{"compound": "In(OH)3", "space_group": "No. 148", "method": "DD-r2SCANH with spin-orbit coupling", "DD-r²SCANH direct–fundamental gap difference Eg,dir − Eg [eV]": 0.13}
{"compound": "cubic antiperovskite Li3OBr", "method": "DD-r2SCANH with spin-orbit coupling", "DD-r²SCANH direct–fundamental gap difference Eg,dir − Eg [eV]": 0.00}